Calculations on a C atom (bonded to 3 H and N; one of 2 alike) of intact adsorbed HNMe2 on amorphous SiO2 with 4.1 F per nm² (coverage 0.69 per nm²) with r²SCAN ΔSCF on r²SCAN+rVV10 geometries (remark: not checked against measurements; one small patch, and a learned potential made the glass; the surface is metastable, as it has a lower form) yield a C 1s BE shift from C bonded to 3 H and N in gas-phase Me2NH of 0.93 eV, an initial-state part of the C 1s shift (relative to C bonded to 3 H and N in gaseous HNMe2) of 1.76 eV and a final-state (screening) part of the C 1s shift (relative to C bonded to 3 H and N in gaseous HNMe2) of -0.83 eV.